Si0.5Ge0.5(100)-(2×1), with one H on each dimer atom, surface Si atom (bonded to H, Si and Ge, and to Si of the adsorbate; 0.1 Å above the adsorbate-free surface's top heavy atom) beside reacted SiCl2 (inserted into a surface Ge-Si bond), coverage 0.82 per nm²; r²SCAN ΔSCF on r²SCAN+rVV10 geometries (remark: its lab check passed, but had no case like this; one random arrangement of the alloy; other products may be lower); core-level Si 2p3/2 binding energy (from the vacuum level of the adsorbate-free surface, calibrated to one measured line): 104.14 eV; core-level Si 2p3/2 binding-energy shift (relative to the substrate's own line): 0.19 eV; initial-state part of the Si 2p3/2 shift (relative to the substrate's own line): -0.16 eV; final-state (screening) part of the Si 2p3/2 shift (relative to the substrate's own line): 0.35 eV
Pd(100) slab with a single Ni-for-Pd substitution at 1.9 Å depth; r²SCAN+rVV10 on rescaled rev-vdW-DF2 geometries (remark: the same calculation in rev-vdW-DF2 missed its lab check on pure metals); substitution energy (Ni taken from ferromagnetic solid Ni, Pd returned to solid Pd): 0.30 eV
amorphous Ga-Zn oxide (Ga:Zn = 1:1), Zn atom (bonded to 5 O; 3.71 Å from the defect) at interstitial H (charge -1; as a hydroxyl; nearest metals Ga at 2.4 Å, Ga at 2.5 Å, Zn at 2.5 Å, Ga at 2.7 Å and Ga at 2.9 Å); DFT (r2SCAN) (remark: not checked against measurements; a learned potential made the glass; metals trap two of the electrons, and in HSE06 such forms are almost never as stable as charge +1; includes a lasting rearrangement of the glass; without the cell's charged background, about 0.2 eV higher per unit of positive charge; with the core hole its sign may differ); initial-state Zn 1s binding-energy shift (relative to its element's mean in the defect-free film): -0.29 eV; initial-state Zn 1s binding-energy shift (relative to the same atom without the defect): 0.05 eV
H_i in a-In-Ga-Zn-O (In:Ga:Zn = 1:2:1), 171-atom supercell, sample 7, E_F at the CBM, referenced to ½H2; hybrid DFT (HSE06) (remark: a learned potential made the glass; the activation energy is too high, to judge by measurements); lowest formation energy plus long-range migration barrier (charge +1): 0.59 eV
α-cristobalite SiO2(101) with 4.9 single silanols per nm², N atom (in C8H23HfN4; bonded to N, 2 C and Hf) of the adsorbed product of the step O-Hf(NEtMe)3* + Me2NNH2 → O-Hf(NEtMe)2(NHNMe2)* + HNEtMe (earlier: Hf(NEtMe)4 binds at O-H and loses NEtMe as HNEtMe), coverage 0.61 per nm²; r²SCAN+rVV10 (remark: the product may have lower forms); bond length N-N: 1.46 Å; shortest bond length N-C: 1.46 Å; longest bond length N-C: 1.47 Å; bond length N-Hf: 2.35 Å; height above the adsorbate-free surface's top heavy atom: 2.4 Å
wurtzite ZnO alloyed with Be at 50% of the cation sites, zero pressure, one Zn24Be24O48 SQS, single-domain state; DFT (r2SCAN) (remark: not checked against measurements); elastic constant C11: 266 GPa; elastic constant C12: 128 GPa; elastic constant C13: 116 GPa; elastic constant C33: 266 GPa; elastic constant C44: 69 GPa
gaseous AlBr3(PMe3), name: tribromo(trimethylphosphine)aluminium; ωB97M-V//ωB97X-D3(BJ); Br 4p share of the orbital emptied by vertical ionization: 56 %; P 3p share of the orbital emptied by vertical ionization: 27 %; C 2p share of the orbital emptied by vertical ionization: 6 %; P 3s share of the orbital emptied by vertical ionization: 5 %; H 1s share of the orbital emptied by vertical ionization: 4 %; root-mean-square radius of the orbital emptied by vertical ionization: 2.5 Å
unsupported 8-cation-layer (101) slab cleaved from ferroelectric o-ZrO2 (Pca21), polar c direction, ε_∥ = -3% (biaxial), both faces bare, their signs taken from the polarization as cut; one-shot HSE06 on r²SCAN+rVV10 orbitals and geometries (remark: not checked against measurements; the film left that phase as it relaxed, and what it became depends on the search; the k-mesh can miss a band edge); ionisation energy (polarization's positive face): 6.84 eV; ionisation energy (polarization's negative face): 6.84 eV; electron affinity (polarization's positive face): 2.24 eV; electron affinity (polarization's negative face): 2.24 eV; calculated band gap (counting any surface states): 4.6 eV
gas-phase electron-impact dissociative ionization Mn(allyl) + e⁻ → Mn⁺ + allyl + 2e⁻; ωB97M-V//ωB97X-D3(BJ) (remark: not checked against measurements); thermochemical threshold energy at 0 K: 8.43 eV
bare W(110) surface, reaction HfCp(NMe2)3 → C11H22HfN3* + H* (by C-H scission; HfCp(NMe2)3 = (cyclopentadienyl)tris(dimethylamido)hafnium) at a full inhibitor layer of pyridine (bound by pyridine → C5H4N* + ½ H2; 4.7 per nm²), surface cell area 1.48 nm²; optB88-vdW//r²SCAN+rVV10 (remark: not checked against measurements; a product has no bond to the surface, and might desorb); reaction energy (from the separated reactants to the adsorbed products): 0.79 eV
an isolated pair of neutral F and Ni atoms, lowest electronic state found, the interaction energy over the bare nuclei's repulsion; scalar-relativistic r²SCAN (remark: not checked against measurements); screening function (0.9 Å apart): 0.0125; screening function (1 Å apart): 0.00767; screening function (1.1 Å apart): 0.00420; screening function (1.2 Å apart): 0.00180; screening function (1.3 Å apart): 0.000200; screening function (1.4 Å apart): -0.000841
gaseous Al(NH3), name: amminealuminium; ωB97X-D3(BJ) (remark: a structure keeps a stray imaginary mode); Hirshfeld charge on the Al atom: -0.22 e; Hirshfeld charge on the ammine ligand: 0.22 e; Hirshfeld spin population on the Al atom: 0.93; Hirshfeld spin population on the ammine ligand: 0.07
Al(acac) adsorbed on Ir(111), acac: acetylacetonate; optB88-vdW//rev-vdW-DF2 (remark: the same calculation in rev-vdW-DF2 missed its lab check); formation energy (against Al(s), CH4(g), H2O(g) and H2(g)): 1.12 eV
Ge(110), with one H on each top Ge atom, etch step (*Ge)(*GeH)2GeH + HF(g) → (*Ge)(*GeH)2GeF + H2(g) (HF replacing H), 1.36 nm² cell; r²SCAN+rVV10 (remark: its k-points omit Γ, so the gap may be too wide); highest occupied level of the slab (before the step, relative to vacuum): -4.97 eV; lowest unoccupied level of the slab (before the step, relative to vacuum): -2.84 eV; highest occupied level of the slab (after the step, with any gaseous product gone, relative to vacuum): -5.18 eV
zinc-blende GaAs (F-43m), K on Ga's site, charge -2, K relaxed off the site, no free-carrier scattering, 1e20 defects/cm³; r²SCAN + T-matrix and Boltzmann transport (remark: this method missed its lab check on dopants that give free carriers; the defect's scattering is probably a little low; rough, as an atom is too loosely held to be harmonic); reduction of the lattice thermal conductivity at 300 K: 64 %; added thermal resistivity at 300 K: 41 m K/kW
substrate-free Hf0.5Zr0.5O2 film 4 cation layers thick, cut parallel to the (100) plane of the tetragonal P42/nmc crystal, clean slab, Hf and Zr on alternating planes, indexed to a 3.6 × 3.6 × 5.2 Å bulk cell; PBEsol on r²SCAN+rVV10 geometries (remark: not checked against measurements; the film left that phase as it relaxed, and what it became depends on the search); excess energy per surface area (mean of both faces, relative to the crystal): 1.121 J/m²; energy relative to the bulk monoclinic (P21/c) phase: 755.4 meV per cation; magnitude of the difference between its faces' vacuum levels: 0.00 eV
layered hexagonal phase of Al0.83Sc0.17N with a gallium cation fraction of 16.7%, constrained to stay flat, zero stress, one Al32Sc8Ga8N48 special quasirandom structure (SQS); DFT (LDA) (remark: not checked against measurements); energy relative to the wurtzite phase: 164.4 meV per formula unit
perovskite-type CaTiO3 with 1 Mg on the Ti sublattice and 1 vacancy on the O sublattice per 8 formula units, stress-free P1 structure, lowest-energy arrangement identified; HSE06 on r²SCAN+rVV10 geometries (remark: not checked against measurements); calculated band gap: 3.9 eV
H3PO4-promoted aqueous hydrolysis of the Si-Si bond of SiH(SiH3)(OH)-SiH3 (Si cluster model), with 3 extra explicit water molecules and 1 M etchant, via an associative route; r²SCAN-D4/SMD//B3LYP-D4 (remark: this method missed its lab check); Gibbs energy of the reactant complex relative to the separated reactants (25 °C): 8.6 kJ/mol; Gibbs energy of the first transition state relative to the separated reactants (Si-O forms and H transfer, 25 °C): 78.4 kJ/mol; Gibbs energy of the intermediate relative to the separated reactants (adduct, 25 °C): 78.6 kJ/mol; Gibbs energy of the second transition state relative to the separated reactants (Si-Si breaks and 2 H transfers, 25 °C): 101.4 kJ/mol; Gibbs energy of the product complex relative to the separated reactants (25 °C): -63.6 kJ/mol
InGaZnO4 (P2/m, no. 10), O-site Se, cation-ordered structure, O site coordinated by 1 Ga + 3 In, average distance 2.15 Å, total magnetic moment 1 μB for q = +3 and 0 μB for q = +2, metastable configuration for q = +2; HISS (remark: it has rearranged away from the named sites; one charge is never the lowest (negative U); an unsure charge correction; one vibration describes it poorly; such barriers missed their lab check, and real ones can be far lower); classical capture barrier from the configuration-coordinate curves (electron capture at charge +3): 0.24 eV; Marcus capture barrier (electron capture at charge +3): 0.36 eV; classical capture barrier from the configuration-coordinate curves (hole capture at charge +2): 0.00 eV; Marcus capture barrier (hole capture at charge +2): 0.03 eV
gas-phase dissociative ionization e⁻ + Y(EtCp)2 → Y(EtCp)⁺ (rearranged) + EtCp + 2 e⁻; ωB97M-V//ωB97X-D3(BJ) (remark: not checked against measurements); thermochemical threshold energy at 0 K: 9.36 eV
formation of [SnF3]⁻ from [SnF2(H2O)] and F⁻ in water with release of H2O; LC-ωPBE-D3(BJ)/SMD//B3LYP-D4 with no outer waters (remark: the same calculation in ωB97M-V/SMD missed its lab check; the method's mean absolute error on like measurements is 8.8 log units); log10 of the binding constant at 25 °C: 16.5
Nb(CO)4 adsorbate on NbSi2(10-12), Si-terminated; rev-vdW-DF2 (remark: this method missed its lab check; the surface itself rearranges); formation energy (against Nb(s), CH4(g), H2O(g) and H2(g)): 5.64 eV
cleavage of CH2CCH2* into CH2C* and CH2* on δ-Ni2Si(100) terminated by Ni (axis convention b < a < c); rev-vdW-DF2; C-C distance in the transition state (breaking bond): 2.05 Å; magnitude of the transition state's imaginary frequency (rigid slab): 256 cm-1; net Bader charge on the adsorbate in the transition state: -1.55 e; zero-point correction to the forward barrier: -0.04 eV